Relaxed structures from a DFT study of V on Si's site at the C core of the 30° Shockley partial in SiC (F-43m)

They can include metastable forms and reference structures, such as a clean host or a free molecule. Learned potentials proposed many of the starting structures, and made any amorphous part.

The defect in the dipole's cell (C288Si287V, net moment 1 μB), relaxed in r2SCAN:
576
Lattice="16.4965 -15.1155 0.7512 15.6266 15.1155 -0.6638 0 0 12.3218" pbc="T T T"
C 9.608 7.232 -0.278
Si 20.34 5.345 -0.166
C 20.32 7.223 -0.17
Si 11.405 7.854 -0.192
Si 22.09 7.856 -0.224
C 11.424 9.749 -0.17
Si 18.616 2.83 -0.082
C 13.22 4.708 -0.148
C 18.571 4.713 -0.125
Si 15.002 5.335 -0.124
C 14.986 7.222 -0.133
Si 16.767 7.849 -0.127
C 16.771 9.736 -0.101
Si 13.22 10.371 -0.107
Si 18.548 10.361 -0.118
C 18.569 12.246 -0.064
Si 11.649 0.293 0.028
C 13.269 12.262 -0.036
Si 15.068 12.898 -0.015
C 9.972 -0.424 0.149
Si 9.987 -2.288 0.246
Si 20.633 -2.187 0.176
C 22.52 -5.331 0.314
C 24.322 -2.759 0.332
Si 8.25 -4.824 0.377
Si 24.315 -4.68 0.384
C 8.268 -3.008 0.385
C 6.46 -5.397 0.46
Si 4.706 -2.235 0.558
Si 26.15 -2.173 0.653
C 4.73 -0.336 0.679
C 31.684 -0.322 0.847
Si 3.044 0.32 0.753
Si 29.929 0.317 0.898
C 3.233 2.211 0.916
C 26.305 -0.286 0.956
Si 5.054 2.821 0.976
Si 26.524 2.893 1.138
C 5.097 4.715 1.056
C 26.545 4.764 1.171
Si 6.902 5.322 1.182
Si 8.708 7.874 1.236
C 7.344 -0.514 1.326
C 8.779 2.132 1.296
C 24.752 2.347 1.258
C 10.521 4.698 1.32
Si 22.994 5.386 1.289
C 22.983 7.252 1.299
Si 10.559 2.804 1.372
Si 21.271 2.845 1.401
C 15.901 4.709 1.424
C 21.235 4.727 1.366
Si 12.311 5.331 1.376
Si 17.676 5.338 1.416
C 12.303 7.223 1.362
C 17.656 7.221 1.408
Si 14.092 7.85 1.404
Si 19.431 7.847 1.382
C 14.106 9.74 1.433
C 19.428 9.727 1.404
Si 15.892 10.368 1.45
C 23.088 -0.309 1.49
Si 19.6 0.32 1.548
C 14.176 2.193 1.466
C 19.515 2.204 1.463
Si 15.949 2.823 1.469
C 15.933 12.259 1.513
Si 17.719 12.894 1.503
C 12.521 -0.33 1.611
C 17.845 -0.318 1.58
Si 8.988 0.251 1.576
Si 14.276 0.307 1.575
Si 24.728 0.528 1.592
C 14.402 -12.903 1.694
Si 16.185 -12.272 1.673
C 16.231 -10.382 1.732
Si 18.017 -9.754 1.742
Si 16.22 -4.72 1.737
C 16.173 -2.835 1.686
Si 12.608 -2.216 1.706
Si 17.942 -2.203 1.681
Si 12.691 -9.739 1.781
C 12.691 -7.859 1.8
C 18.032 -7.864 1.764
Si 14.465 -7.233 1.766
Si 19.819 -7.237 1.797
C 14.447 -5.349 1.753
C 19.811 -5.346 1.778
Si 10.891 -4.748 1.824
Si 21.598 -4.71 1.826
C 10.861 -2.874 1.794
C 21.557 -2.822 1.761
Si 23.334 -2.158 1.783
C 23.415 -7.883 1.913
Si 9.136 -7.253 1.902
C 9.125 -5.388 1.918
Si 7.353 -2.318 1.871
C 25.22 -5.329 1.961
Si 5.573 -4.769 2.016
C 5.584 -2.899 2.049
Si 27.026 -4.726 2.11
Si 5.782 0.269 2.147
C 27.067 -2.833 2.188
Si 28.885 -2.216 2.264
C 2.186 -0.326 2.285
Si 0.44 0.315 2.331
C 29.031 -0.322 2.417
Si 27.298 0.323 2.505
C 5.982 2.153 2.507
C 27.379 2.224 2.647
Si 25.661 5.383 2.735
Si 7.811 2.74 2.767
Si 23.891 2.947 2.826
C 7.811 4.662 2.756
C 23.877 4.798 2.817
Si 9.605 5.319 2.833
C 9.607 7.228 2.803
C 22.163 2.224 2.941
C 13.218 4.705 2.934
Si 20.342 5.348 2.914
C 14.986 7.222 2.947
C 20.323 7.228 2.91
Si 11.403 7.854 2.888
Si 22.094 7.865 2.856
C 11.42 9.75 2.912
Si 22.224 0.332 3.04
C 11.479 2.181 2.957
C 16.855 2.197 3.02
Si 13.263 2.817 2.984
Si 18.618 2.831 2.998
C 18.573 4.714 2.955
Si 15.001 5.334 2.957
Si 16.768 7.85 2.953
C 16.777 9.739 2.979
Si 13.216 10.371 2.975
Si 18.557 10.365 2.962
C 13.26 12.263 3.048
C 18.598 12.257 3.015
C 15.191 -0.322 3.122
C 20.486 -0.309 3.116
Si 11.584 0.298 3.127
Si 16.944 0.311 3.105
Si 15.057 12.897 3.068
C 17.058 -12.904 3.203
Si 18.853 -12.274 3.215
C 13.513 -2.843 3.245
C 18.854 -2.832 3.246
Si 15.272 -2.207 3.214
C 9.794 -0.348 3.216
Si 13.529 -12.267 3.254
C 13.567 -10.377 3.305
C 18.904 -10.383 3.283
Si 20.7 -9.761 3.336
Si 15.346 -9.75 3.282
C 15.355 -7.862 3.302
Si 17.136 -7.234 3.3
C 11.789 -5.366 3.348
C 17.121 -5.347 3.286
Si 13.553 -4.726 3.295
Si 18.901 -4.718 3.301
Si 9.947 -2.227 3.32
Si 20.629 -2.193 3.261
C 10.033 -7.869 3.415
C 20.721 -7.864 3.352
Si 11.804 -7.241 3.354
Si 22.515 -7.237 3.426
C 22.521 -5.327 3.394
C 24.331 -2.749 3.408
C 6.455 -5.377 3.541
Si 8.22 -4.743 3.462
Si 24.318 -4.676 3.463
C 8.183 -2.828 3.47
Si 4.763 -2.245 3.635
Si 26.18 -2.185 3.73
C 4.933 -0.351 3.734
Si 3.139 0.304 3.817
C 31.654 -0.323 3.935
C 26.421 -0.318 4.048
Si 29.906 0.317 3.99
Si 24.774 0.527 3.957
C 3.257 2.199 3.99
Si 5.069 2.812 4.048
C 5.102 4.711 4.128
Si 26.538 2.901 4.224
C 24.781 2.341 4.343
C 26.551 4.769 4.254
Si 6.904 5.32 4.257
Si 8.707 7.874 4.315
C 8.748 2.126 4.402
C 10.516 4.692 4.404
C 21.234 4.729 4.446
Si 22.993 5.39 4.376
C 12.302 7.222 4.442
C 22.983 7.256 4.379
C 14.182 2.194 4.544
C 19.512 2.206 4.544
Si 10.55 2.795 4.461
Si 15.953 2.825 4.548
Si 21.268 2.847 4.484
C 15.904 4.71 4.504
Si 12.31 5.329 4.457
Si 17.678 5.338 4.495
C 17.657 7.222 4.489
Si 14.092 7.849 4.484
Si 19.432 7.848 4.463
C 14.106 9.74 4.511
C 19.429 9.728 4.487
Si 15.893 10.368 4.528
C 23.197 -0.272 4.595
Si 14.285 0.308 4.639
Si 19.589 0.321 4.638
C 15.935 12.259 4.587
Si 17.722 12.895 4.575
C 12.535 -0.329 4.66
C 17.838 -0.318 4.663
C 14.394 -12.903 4.776
Si 16.179 -12.27 4.755
C 16.228 -10.38 4.813
Si 18.015 -9.75 4.822
C 18.031 -7.86 4.844
Si 14.466 -7.232 4.849
C 14.448 -5.348 4.836
Si 16.22 -4.72 4.819
C 10.859 -2.861 4.841
C 16.173 -2.835 4.768
C 21.573 -2.807 4.84
Si 12.612 -2.214 4.772
Si 17.94 -2.202 4.763
Si 8.928 0.261 4.815
Si 12.695 -9.737 4.864
C 12.694 -7.858 4.883
Si 19.82 -7.233 4.878
C 19.814 -5.34 4.858
Si 10.891 -4.742 4.888
Si 21.603 -4.702 4.905
Si 23.363 -2.139 4.871
C 23.415 -7.884 4.991
Si 9.137 -7.252 4.963
C 9.127 -5.386 4.964
C 25.219 -5.329 5.041
Si 5.574 -4.77 5.107
Si 7.338 -2.298 5.114
Si 27.024 -4.727 5.196
C 5.577 -2.902 5.159
C 27.061 -2.834 5.282
C 2.199 -0.324 5.331
Si 28.878 -2.21 5.353
Si 0.448 0.315 5.388
Si 5.718 0.292 5.377
C 29.006 -0.316 5.521
Si 27.251 0.336 5.606
C 5.953 2.18 5.602
C 7.34 -0.488 5.682
C 27.378 2.229 5.734
C 7.805 4.677 5.837
Si 25.657 5.387 5.815
Si 7.796 2.764 5.857
Si 23.896 2.906 5.895
C 23.881 4.778 5.893
Si 9.604 5.325 5.914
C 9.607 7.232 5.883
Si 22.093 7.86 5.937
C 11.5 2.187 6.035
C 22.16 2.226 6.016
C 13.223 4.711 6.014
C 18.573 4.714 6.036
Si 15.004 5.338 6.037
Si 20.341 5.347 5.995
C 14.988 7.224 6.028
C 20.323 7.226 5.991
Si 11.405 7.854 5.969
Si 16.768 7.85 6.033
C 11.424 9.749 5.991
Si 18.55 10.362 6.042
Si 22.258 0.344 6.103
C 16.854 2.197 6.102
Si 13.273 2.826 6.063
Si 18.618 2.831 6.079
C 16.773 9.737 6.06
Si 13.22 10.371 6.054
C 18.571 12.248 6.096
C 13.269 12.262 6.126
Si 15.068 12.898 6.147
C 15.18 -0.319 6.204
C 20.503 -0.303 6.18
Si 11.671 0.301 6.192
Si 16.939 0.312 6.187
C 17.061 -12.904 6.277
Si 13.528 -12.267 6.339
Si 18.857 -12.274 6.288
C 13.504 -2.837 6.325
C 18.858 -2.829 6.325
Si 15.267 -2.205 6.294
Si 20.633 -2.187 6.337
C 9.977 -0.36 6.26
C 13.568 -10.378 6.388
C 18.905 -10.383 6.357
Si 20.701 -9.763 6.411
Si 15.347 -9.75 6.364
C 15.356 -7.862 6.384
C 20.721 -7.865 6.43
Si 11.799 -7.234 6.434
Si 17.137 -7.234 6.382
C 11.779 -5.354 6.426
C 17.123 -5.346 6.367
Si 13.549 -4.722 6.375
Si 18.903 -4.717 6.381
Si 9.992 -2.251 6.394
C 10.024 -7.854 6.496
Si 22.514 -7.236 6.503
C 22.519 -5.329 6.473
Si 8.255 -4.814 6.535
Si 24.315 -4.679 6.544
C 8.276 -2.993 6.533
C 24.322 -2.758 6.492
C 6.465 -5.391 6.62
Si 4.708 -2.233 6.718
Si 26.15 -2.173 6.813
C 4.737 -0.335 6.832
Si 3.049 0.32 6.912
C 31.684 -0.322 7.01
C 26.304 -0.285 7.117
Si 29.93 0.317 7.061
C 3.234 2.212 7.074
Si 5.053 2.826 7.131
C 5.096 4.72 7.213
Si 26.524 2.894 7.299
C 26.546 4.765 7.333
Si 6.9 5.334 7.335
C 7.373 -0.497 7.425
C 24.752 2.348 7.419
Si 22.995 5.388 7.45
Si 8.708 7.878 7.395
C 8.784 2.154 7.459
Si 10.566 2.815 7.533
C 10.525 4.706 7.481
C 21.236 4.729 7.527
Si 12.315 5.337 7.537
C 12.305 7.227 7.523
C 22.984 7.256 7.46
Si 19.434 7.851 7.542
C 14.183 2.197 7.627
C 19.516 2.206 7.624
Si 15.953 2.827 7.63
Si 21.272 2.846 7.562
C 15.905 4.712 7.585
Si 17.679 5.34 7.576
C 17.659 7.224 7.569
Si 14.094 7.853 7.565
C 14.107 9.743 7.594
C 19.433 9.732 7.564
Si 15.894 10.37 7.611
C 17.846 -0.317 7.741
C 23.088 -0.309 7.651
Si 9.008 0.278 7.714
Si 14.288 0.311 7.735
Si 19.601 0.321 7.71
C 15.936 12.26 7.674
Si 17.723 12.895 7.664
Si 16.185 -12.272 7.835
C 16.174 -2.834 7.847
Si 17.943 -2.202 7.842
C 12.54 -0.324 7.766
Si 24.728 0.529 7.753
C 14.402 -12.903 7.856
C 16.231 -10.382 7.893
Si 18.017 -9.754 7.903
Si 12.691 -9.738 7.942
C 18.032 -7.863 7.925
Si 14.466 -7.232 7.927
C 14.447 -5.348 7.914
C 19.811 -5.345 7.939
Si 16.221 -4.719 7.898
C 10.861 -2.857 7.943
C 21.557 -2.821 7.922
Si 12.614 -2.209 7.865
Si 23.334 -2.157 7.944
C 12.692 -7.858 7.96
Si 19.819 -7.236 7.958
Si 10.891 -4.737 7.98
Si 21.598 -4.71 7.986
Si 7.362 -2.296 8.013
C 23.413 -7.875 8.07
Si 9.136 -7.246 8.063
C 9.126 -5.377 8.078
C 25.22 -5.327 8.121
Si 5.579 -4.762 8.175
C 5.594 -2.89 8.207
Si 27.027 -4.725 8.271
C 27.067 -2.832 8.349
Si 5.804 0.28 8.283
Si 28.885 -2.216 8.425
C 2.195 -0.325 8.447
Si 0.445 0.315 8.493
C 29.031 -0.322 8.579
Si 27.298 0.324 8.666
C 5.983 2.164 8.659
C 27.379 2.224 8.808
Si 7.803 2.779 8.906
C 7.806 4.69 8.903
Si 25.661 5.385 8.895
Si 23.891 2.948 8.987
C 23.877 4.8 8.978
Si 9.605 5.329 8.991
C 9.609 7.235 8.963
Si 11.405 7.858 9.049
Si 22.096 7.868 9.017
C 11.487 2.192 9.115
C 22.164 2.225 9.102
Si 13.268 2.824 9.144
C 13.222 4.711 9.094
C 18.575 4.716 9.116
Si 15.004 5.338 9.117
Si 20.343 5.35 9.075
C 14.989 7.225 9.108
C 20.325 7.231 9.071
Si 16.771 7.853 9.114
C 16.78 9.742 9.14
C 11.422 9.753 9.072
Si 13.218 10.373 9.136
Si 18.561 10.368 9.123
Si 22.224 0.333 9.201
C 16.856 2.198 9.182
Si 18.619 2.832 9.159
C 13.261 12.264 9.209
C 18.605 12.261 9.175
Si 15.059 12.898 9.228
C 9.842 -0.349 9.311
C 15.192 -0.32 9.285
C 20.486 -0.309 9.278
Si 11.605 0.31 9.277
Si 16.946 0.312 9.268
C 17.06 -12.904 9.364
Si 13.53 -12.266 9.415
Si 18.855 -12.274 9.374
C 18.905 -10.383 9.444
Si 15.347 -9.75 9.443
C 17.121 -5.346 9.447
C 13.512 -2.841 9.406
C 18.854 -2.831 9.407
Si 15.272 -2.206 9.375
Si 20.629 -2.193 9.423
C 13.568 -10.377 9.466
Si 20.701 -9.76 9.495
C 15.355 -7.861 9.463
C 20.721 -7.863 9.512
Si 11.804 -7.238 9.513
Si 17.136 -7.234 9.462
C 11.788 -5.361 9.504
Si 13.553 -4.724 9.455
Si 18.902 -4.718 9.462
Si 9.95 -2.216 9.477
C 10.032 -7.866 9.575
Si 22.516 -7.234 9.586
C 22.522 -5.326 9.555
Si 8.219 -4.731 9.624
Si 24.318 -4.675 9.624
C 8.182 -2.804 9.629
C 24.331 -2.748 9.569
C 6.458 -5.372 9.701
Si 4.774 -2.242 9.794
Si 26.18 -2.185 9.891
C 4.964 -0.347 9.891
Si 3.153 0.304 9.977
C 31.657 -0.322 10.095
Si 24.774 0.527 10.118
C 3.26 2.199 10.149
C 26.42 -0.317 10.209
Si 29.908 0.318 10.151
Si 5.07 2.814 10.206
C 5.104 4.712 10.288
Si 26.538 2.901 10.384
C 26.551 4.77 10.414
Si 6.904 5.326 10.415
C 8.731 2.214 10.512
C 24.781 2.341 10.504
Si 22.992 5.39 10.536
C 22.982 7.256 10.54
Si 8.708 7.877 10.476
Si 10.548 2.805 10.615
Si 21.267 2.847 10.645
C 10.522 4.704 10.562
C 21.234 4.729 10.607
Si 12.313 5.334 10.617
C 12.304 7.226 10.602
C 17.657 7.222 10.65
Si 19.432 7.848 10.624
Si 14.093 7.851 10.645
C 19.429 9.728 10.649
C 14.181 2.194 10.705
C 19.512 2.205 10.705
Si 15.952 2.825 10.71
C 15.903 4.71 10.665
Si 17.678 5.338 10.657
C 14.108 9.742 10.672
Si 15.895 10.369 10.689
C 15.937 12.26 10.748
Si 17.725 12.896 10.735
C 12.532 -0.329 10.823
C 17.837 -0.318 10.826
C 23.197 -0.272 10.756
Si 14.283 0.308 10.802
Si 19.589 0.32 10.799
C 14.395 -12.902 10.937
Si 16.18 -12.27 10.915
C 16.172 -2.834 10.93
Si 12.609 -2.215 10.934
Si 17.94 -2.203 10.925
C 16.229 -10.38 10.974
Si 18.016 -9.751 10.984
Si 12.694 -9.736 11.024
C 12.693 -7.857 11.043
C 18.032 -7.86 11.005
Si 14.466 -7.231 11.009
Si 19.821 -7.233 11.039
C 14.447 -5.348 10.997
C 19.815 -5.34 11.02
Si 10.891 -4.743 11.046
Si 16.22 -4.719 10.98
C 10.856 -2.866 10.999
C 21.574 -2.808 11.002
Si 23.363 -2.139 11.032
V 8.894 0.281 10.957
Si 9.136 -7.251 11.123
C 9.125 -5.384 11.123
Si 21.604 -4.702 11.067
C 23.415 -7.88 11.152
C 25.219 -5.327 11.203
Si 5.574 -4.769 11.269
C 5.579 -2.902 11.321
Si 7.341 -2.291 11.293
Si 27.025 -4.726 11.357
C 27.062 -2.833 11.442
Si 28.878 -2.21 11.513
C 2.204 -0.323 11.489
Si 0.451 0.315 11.548
Si 5.725 0.293 11.552
C 29.007 -0.316 11.682
Si 27.251 0.336 11.767
C 5.949 2.183 11.764
C 27.378 2.229 11.894
C 7.321 -0.514 11.98
Si 7.788 2.765 12.012
C 7.805 4.679 11.999
Si 25.656 5.386 11.975
Si 23.896 2.906 12.056
C 23.88 4.777 12.053
Si 9.605 5.325 12.074
C 11.487 2.18 12.192
C 22.16 2.226 12.177
Si 13.267 2.821 12.222
C 20.503 -0.304 12.341
Si 16.935 0.31 12.349
Si 22.258 0.344 12.264
C 16.852 2.196 12.264
C 17.063 -12.904 12.438
Si 18.859 -12.275 12.449
C 15.175 -0.321 12.368
Si 13.528 -12.267 12.499
C 13.568 -10.378 12.548
C 18.907 -10.384 12.518
Si 15.347 -9.75 12.524
C 15.356 -7.862 12.544
Si 17.136 -7.234 12.542
C 17.122 -5.346 12.527
Si 13.547 -4.723 12.536
Si 18.903 -4.717 12.542
C 13.501 -2.838 12.487
C 18.857 -2.83 12.486
Si 15.265 -2.206 12.456
Si 20.703 -9.766 12.573
C 20.722 -7.867 12.592
Si 11.799 -7.235 12.594
C 11.778 -5.356 12.587
C 10.023 -7.856 12.655
Si 22.515 -7.239 12.667
